Formula  Functional  Remark  Harmonic free energy of adsorption at 10 Pa (200 °C) [eV]  Harmonic free energy of adsorption at 10 Pa (300 °C) [eV]  Harmonic free energy of adsorption at 10 Pa (400 °C) [eV]
adsorbed H₂O on Al/Ru-terminated RuAl(110)  optB88-vdW//rev-vdW-DF2  the same calculation in rev-vdW-DF2 missed its lab check on binding energies  0.52  0.72  0.92